- LaPo (Fm-3m): HISS volume 36 Å³/atom